Calculated properties

A Ga atom (bonded to 4 O; 3.54 Å from the defect) at an O vacancy holding one H (charge -1; as H on metal; the missing O was bonded to 2 In and 2 Zn; nearest metals Zn at 1.8 Å, Zn at 1.9 Å, In at 2.4 Å, In at 3.1 Å and Zn at 3.5 Å) in amorphous multicomponent oxide with In, Ga and Zn cations in a mole ratio of 2:1:3 was studied in HSE06 on r2SCAN geometries (remark: such values missed their lab check; a learned potential made the glass; the structure isn't a minimum in HSE06; it may ionize in a larger cell; metals trap two of the electrons, and in HSE06 such forms are almost never as stable as charge +1), where its ⁷¹Ga quadrupolar coupling constant C_Q equals 8.7 MHz.
Within r²SCAN, Cu_Al substitutional defect at a 30° Shockley partial with As core in cubic AlAs (aluminum arsenide) (F4̄3m, cubic) (Burgers vector 1/6⟨112⟩, line along ⟨110⟩, glide plane (111), core structure: glide set, with its core atoms paired along the line, one defect per 16.1 Å of line) (remark: this method missed its lab check in Si; includes the potential of a charged line, which depends on the cell) is found to have a dislocation binding energy for a Fermi level 0.69 eV above the valence band maximum, positive if attractive of 0.89 eV and a dislocation binding energy for a Fermi level 1.05 eV above the valence band maximum, positive if attractive of 0.79 eV.
the splitting of the Si–N linkage of Si(NH₂)(OH)₂-NHSiH₃ (a molecular model of silicon nitride) by a pair of HF molecules in aqueous media (3 further explicit waters, etchant at 1 mol/L, its parts already together, associative path) was studied in ωB97M-V/SMD//B3LYP-D4 (remark: this method missed its lab check), where its relative Gibbs energy of the pre-reactive complex (25 °C, separated reactants as zero) equals -10.8 kJ mol⁻¹, its relative Gibbs energy of TS1 (Si-F bond forming and H transfer, 25 °C, separated reactants taken as zero) equals 4.9 kJ mol⁻¹, its free-energy difference at 25 °C (first intermediate, an adduct, minus separated reactants) equals -44.3 kJ mol⁻¹, its TS2 free energy vs. free reactants (2 H transfers, 25 °C) equals -14.6 kJ mol⁻¹, its free energy of intermediate 2 (an adduct) with respect to the isolated reactants at 25 °C equals -55.5 kJ mol⁻¹ and its free energy of the product complex with respect to the isolated reactants at 25 °C equals -96.0 kJ mol⁻¹.
Within r2SCAN+rVV10, the etch step (*Ge)3GeH + CF3(g) → (*Ge)3Ge• + CHF3(g) (CF3• taking H) on H-Ge(111) surface with each top Ge atom singly terminated (1.25 nm² cell) (remark: not checked against measurements) is found to have a reactant adsorption energy (negative if bound) of -0.13 eV, an energy of the separated products relative to the separated reactants of -1.46 eV, an adsorbed product complex energy with respect to the isolated reactants of -1.60 eV and a desorption energy E_des of the volatile product of 0.14 eV.
Within r²SCAN, an O atom (bonded to 4 In; 3.54 Å from the defect) at interstitial H (charge -1; as a hydroxyl; nearest metals Ga at 2.3 Å, In at 2.4 Å, In at 2.5 Å, In at 2.7 Å and In at 2.8 Å) in amorphous In-Ga oxide (In:Ga = 2:1) (remark: such values missed their lab check; a learned potential made the glass; it may ionize in a larger cell; metals trap two of the electrons, and in HSE06 such forms are almost never as stable as charge +1) is found to have a ¹⁷O QCC (C_Q) of 1.62 MHz and a quadrupolar asymmetry of 0.75.
Within HSE06 on r2SCAN geometries, SnO₂ (tetragonal, P42/mnm) with 2.08% I occupancy of the O site (1.1×10²¹ cm⁻³) (periodic array of neutral dopants, at the undoped r2SCAN lattice, site symmetry m, no spin-orbit coupling) (remark: this method missed its lab check; another form is close in energy, and other methods may prefer it) is found to have a calculated band gap change of the undoped host at the same electron concentration in a jellium background of -0.113 eV, an upward shift of the absorption onset energy (pristine host, same electron density, uniform neutralising background) of 1.437 eV, an electron optical effective mass (undoped host, same electron concentration, jellium background) of 0.377 m_0 and an unscreened plasma frequency of the undoped host with the same number of electrons in a jellium background of 2.05 eV.
Cu on La's site in hexagonal La2O3 (P-3m1) (charge +2, spin 1, about C1 symmetry, nucleus: O with 5 La at 2.67 to 2.78 Å and 2 O at 2.95 to 2.98 Å, with the most spin, mean of 2 alike) was studied in HSE06 (remark: a lower, rearranged state exists), where its smallest-magnitude principal value of the ¹⁷O hyperfine tensor equals 43.7 MHz, its ¹⁷O HFC principal value Aii (second largest in magnitude) equals 44.0 MHz, its ¹⁷O A-tensor eigenvalue of largest magnitude equals -147 MHz and its core correction A1c to the ¹⁷O Fermi-contact hyperfine coupling equals 54.7 MHz.
Within r2SCAN-D4/SMD//B3LYP-D4, bond-breaking attack by aqueous F⁻, with NH₄⁺ present, on the Si–C bond of the low-k SiOCH model cluster Si(OSiH₃)₂(OH)–CH₃ (3 further explicit waters, etchant at 1 mol/L, its parts already together, direct path with no adduct) (remark: this method missed its lab check) is found to have a relative Gibbs energy of the pre-reactive complex (25 °C, separated reactants as zero) of 13.9 kJ mol⁻¹, a TS Gibbs energy relative to the separated reactants at 25 °C (Si-F formation, Si-C rupture, H transfer) of 164.4 kJ mol⁻¹ and a free energy of the product complex with respect to the isolated reactants at 25 °C of -68.5 kJ mol⁻¹.
Within r2SCAN+rVV10, polar orthorhombic (Pca21) ZrO2 with Mg on 6.25% of the cation sites and Mo on 6.25% of the cation sites (stress-free, one quasi-random Zr28Mg2Mo2O64 cell, single domain, axis 1 the long one and 3 along the polarization as counted from fluorite) (remark: not checked against measurements) is found to have an e33 of -1.95 C/m², an e31 of -2.63 C/m², an e32 of -2.20 C/m², an e15 of -0.36 C/m² and an e24 of 0.79 C/m².
A hydrogen–lithium defect pair (Hᵢ–Li_Zn) in ZnSe (zinc selenide) (charge 0, C3v symmetry, local vibrational mode: the highest of 3, mainly a stretch of Se-H) was studied in r²SCAN (remark: the cell may be too small), where its H→D isotope shift of the defect's harmonic vibrational frequency equals -689.4 1/cm and its ν(H)/ν(D) (harmonic, H → D at the defect) equals 1.405.
La,Sc-codoped polar orthorhombic (Pca2_1) ZrO₂ with La on 6.25% and Sc on 6.25% of the cation sites and compensating vacancies on 3.12% of the O sites (stress-free, one quasi-random Zr28La2Sc2O62 cell, uniform polarization reversal with the polar and spacer layers swapping roles) was studied in r²SCAN (remark: the same calculation in r2SCAN+rVV10 missed its lab check; a more distorted form of the stress-free polar phase is lower; includes an atom's hop to another site; real films switch at far lower fields), where its homogeneous-switching coercive field from the path's steepest slope, forward equals 6.5 MV/cm and its intrinsic coercive field from the maximum slope of the switching path, backward equals 5.7 MV/cm.
Within r²SCAN, a lithium–magnesium defect pair (Liᵢ–Mg_Ga) in GaAs (gallium arsenide) (charge 0, C2v symmetry, atom: the defect's Li, with 4 As, 5 Ga and 1 Mg as neighbours) is found to have an on-site IFC along the stiffest principal axis (rest of the lattice fixed) of 3.55 eV/Å², an on-site force constant along the intermediate principal axis (all other atoms fixed) of 3.45 eV/Å² and a self-force constant along the softest principal axis with the rest of the lattice frozen of 3.18 eV/Å².
An O atom (neighbours Zn at 1.91 Å (which has 4 O), Zn at 1.96 Å (4 O), In at 2.03 Å (2 O); 3.4 Å from the defect) at an O vacancy holding one H (charge 0; as H on metal; the missing O was bonded to 1 In and 2 Zn; nearest metals Zn at 1.8 Å, Zn at 1.9 Å, In at 2.5 Å, Zn at 2.8 Å and In at 3.0 Å) in amorphous multicomponent oxide with In, Ga and Zn cations in a mole ratio of 1:1:4 was studied in LAK on r2SCAN geometries (remark: a learned potential made the glass; this form is never the stable one in HSE06), where its spin-up minus spin-down s-electron count in the atomic PAW sphere equals 0.005 electrons and its np↑ − np↓ within the atomic PAW sphere equals 0.101 electrons.
Within r2SCAN with semicore states, an In atom (bonded to 5 O at 2.02 to 2.15 Å) in amorphous In-Ga-Zn oxide (In:Ga:Zn = 10:1:1) (defect-free, quenched sample 7) (remark: such values missed their lab check, which had only other elements; a learned potential made the glass) is found to have a ¹¹⁵In nuclear quadrupole coupling constant (C_Q) of 284 MHz.
An ordered alloy formed by replacing 1 out of every 8 N atoms with Si in TiN (titanium nitride) (Fm3̄m, cubic) (neutral Ti8N7Si cell of symmetry Fm-3m, in tension along [100], other stresses relaxed) was studied in r²SCAN, where its lateral strain normal to both the tensile axis and [010] at 15% elongation equals -2.2 %, its lateral strain normal to both the tensile axis and [010] at 17.5% elongation equals -2.5 % and its lateral strain normal to both the tensile axis and [010] at 20% elongation equals -2.7 %.
Within rev-vdW-DF2, atomic F on the stepped Ir(211) surface (the most weakly bound atom of an adsorbed layer of 9.6 F atoms/nm² (7 per cell), with the others left on the surface, most stable site) is found to have a lowest of the three vibrational frequencies of F (host atoms fixed) of 104 1/cm, a second lowest of the three F normal-mode frequencies in a rigid host of 144 1/cm and a highest of three vibrational eigenfrequencies with only the F atom free to move of 537 1/cm.
An O atom (bonded to 1 In and 3 Zn at 1.94 to 2.15 Å) in amorphous In-Zn oxide (In:Zn = 1:5) (defect-free, quenched sample 4) was studied in LAK on r2SCAN geometries (remark: such values missed their lab check; a learned potential made the glass), where its ¹⁷O QCC (C_Q) equals -3.24 MHz.
a shorted metal/Al₀.₆₇Sc₀.₃₃N/metal structure ((0001)-oriented wurtzite film, Ru(0001) electrodes) (10 cation planes thick, ordered alloy with zigzag chains of the rarer cation, hcp Ru strained to fit the film, abrupt single-domain model) was studied in PBEsol on r2SCAN+rVV10 geometries (remark: the same calculation in HSE06 missed its lab check), where its electron injection barrier at the electrode from which the polarization points away equals 1.15 eV, its n-type SBH (polarization into the interface) equals 1.47 eV, its Φp (P pointing away from the interface) equals 1.69 eV and its hole barrier height for polarization directed toward the interface equals 1.37 eV.
The reaction Si-O + H2S → Si-SH + H-O of one molecule with one Si-O bond in a-SiOCN containing 11 at.% H (Si₄₀O₄₀N₁₈C₁₀H₁₄ cell) (at one 1.62 Å bond picked as typical, with the attacked Si bonded to 3 O and 1 N, and the leaving O to 2 Si at an angle of 120° to the bond, before the molecule comes) was studied in r2SCAN+rVV10 (remark: the glass is a bond-switching model), where its net charge on the attacked Si by Bader partitioning equals 3.21 e and its AIM charge on the departing oxygen atom equals -1.64 e.
A silicon–carbon defect pair (Si_B–C_N) in cubic BN (boron nitride) (F4̄3m, cubic) (charge +1, spin 1/2, about C3v symmetry) was studied in DD-PBE0 on HSE06 geometries (remark: probably depends on the cell's size), where its total boron spin population equals 0.03 electrons, its total carbon spin population equals 0.25 electrons, its total nitrogen spin population equals 0.66 electrons and its total silicon spin population equals 0.06 electrons.
Within PBEsol on HSE06 geometries, an yttrium–yttrium defect pair (Y_Hf–Y_Hf) in tetragonal HfSiO₄ (hafnium silicate) (I4₁/amd, tetragonal) (charge 0, spin 1, about C2h symmetry, nucleus: Y with 8 O at 2.13 to 2.45 Å, part of the defect, 2.35 Å from the atom with the most spin, mean of 2 alike) (remark: the isotropic part lacks core polarization) is found to have a ⁸⁹Y Fermi contact coupling a_iso of 2.36 MHz and an anisotropic ⁸⁹Y hyperfine parameter b (A∥ = a + 2b) of 0.10 MHz.
Within r²SCAN, the recoil ejection of F from the surface of fluorinated rutile GeO2(110), with 5.6 terminal F and 5.6 bridging F per nm² (kick along the outward normal to the F atom, which has 1 F-Ge bond to the surface and is outermost, 1.07 nm² cell at 0 K) (remark: not checked against measurements) is found to have an energy cost of removing a neutral fluorine atom with all atomic positions fixed of 4.95 eV.
Within r2SCAN+rVV10//rev-vdW-DF2, the reaction HCOOH* → CHOH* + O* on Rh(111) precovered with 9.9 F per nm² (1.01 nm² cell) (remark: not checked against measurements; the slab's lower magnetic state isn't used) is found to have a surface reaction energy ΔE, each adsorbate in its own cell of 0.77 eV.
Within PBE0-D3(BJ) on r2SCAN+rVV10 geometries, one He atom in amorphous phase of GeSe (at one cell's bottleneck, in a ring of 11 Ge and 5 Se atoms, centred 2.15 Å from the nearest atom of the undisturbed glass, closest contact He to Se 2.54 Å) (remark: not checked against measurements; a learned potential made the glass) is found to have a permeation barrier (highest point on the lowest-barrier path through the glass, relative to the free gas) of 0.62 eV and a diffusion barrier (highest point on the lowest-barrier path through the glass, relative to the lowest-energy site) of 0.57 eV.